SrBaF2 (space group R-3m), at the lattice parameters of BaCaF2 by r2SCAN meta-GGA → mean distance to the closest neighbouring atom 2.445 angstrom, ⟨d⟩ from the Sr site to its 2 NNs 2.377 angstrom
Al3GaSc2 (space group Pmm2) by r2SCAN+SOC (remark: doubtful: it includes the strain energy of another functional's geometry) → heat of formation -0.55 eV atom⁻¹
BeZn2SeTe2 (space group P63mc) by GGA-PBEsol (remark: doubtful) → ⟨ε∞⟩ 7.945, polarization-averaged long-wavelength refractive index 2.819
In2Sb2Te5Se (space group Pm) by BEEF-vdW (remark: doubtful: the reference from which the result counts may be unsound) → mixing enthalpy with respect to R3m InSbTe3 and R3m InSbSe3 2.693 meV atom⁻¹